{"formula": "CdBi2", "sg": "P6/mmm, hexagonal", "case": "cell parameters taken from TlBi2", "xc": "GGA-PBE", "bulk modulus K [GPa]": 32}
{"formula": "ScNiBi", "sg": "F-43m", "case": "on the lattice of YNiBi", "xc": "r²SCAN", "bulk modulus K [GPa]": 57}